Task: estimate the HISS result for Ag1 Cu21 Ir2 (P2/m).
Answer: electronic density of states near the Fermi level (within about 0.4 eV) 0.286 states/eV per atom

Q: What does r²SCAN+D3(BJ)-ATM+SOC give for ordered Cs0.5K2.5H2F (C2/m)?
A: The me* is 1.10 m₀.

Task: estimate the PBEsol result for a neutral B antisite on the S site (site 1 of 3) in Ag2 B1 S4 Sb1 (Pmn21) (32-atom cell, from the pure elements).
Answer: formation energy E_f 3.43 eV

Task: estimate the r²SCAN result for a neutral B vacancy in InAl2BAs4 (R3m) (32-atom cell).
Answer: average outward displacement of the defect's nearest neighbors -1.548 angstrom and maximum change in position of a host atom 1.548 angstrom

Task: estimate the HSE06 result for the (010) surface of Y5TiN6 (C2/m) (15.1 Å film).
Answer: electron work function 2.77 eV

Q: What does PBEsol give for Na substituting for In in In2S3 (R-3c) (1 in 12)?
A: The net spin magnetization integrated over the cell is 2 μ_B and the max. atomic spin moment ms is 0.290 μ_B.

Task: estimate the HSE06 result for a (110) slab of Ga1 Rh2 V1 (P4/mmm) (7.9 Å film) (remark: doubtful: it includes the strain energy of another functional's geometry).
Answer: surface energy γ 2.06 J m-2

Q: What does PBEsol give for Al incorporated on the Ge sublattice in Co3 Ge1 Mn2 (P-3m1) (1 in 6)?
A: The electronic density of states near the Fermi level (within about 0.4 eV) is 0.536 states/eV per atom, the spin polarisation near the Fermi level is 79.39 %, the net spin magnetization integrated over the cell is 53 μ_B and the max. atomic spin moment ms is 2.857 μ_B.

Q: What does r²SCAN-L give for a (10-11) slab of D019 WIr3 (16.1 Å film) (remark: doubtful: it includes the strain energy of another functional's geometry)?
A: The surface energy γ is 3.13 J m-2.

Q: What does MS0 give for a (010) slab of Cu2 Hg1 S3 Se1 Si1 (Cm) (15.5 Å film)?
A: The IP is 5.54 eV.

Task: estimate the LDA result for a (100) slab of As1 Au1 O3 (C2/m) (9.7 Å film).
Answer: electron work function 5.90 eV

Q: What does LDA give for Hf3 S5 Te1 (P31m)?
A: The me* is 0.55 m₀.